We ran r2SCAN meta-GGA on GdYO₃ (space group Pnma) and found that its bulk modulus is 147 GPa.
When Tl₂HgPdCl₆ (space group C2/m) is calculated with r2SCAN+rVV10, the hole mass (at 4° from the normal to the ab plane) is 0.99 m_e, the hole mass (along b) is 3.6 m_e and the hole mass (at 4° from a) is 5.6 m_e.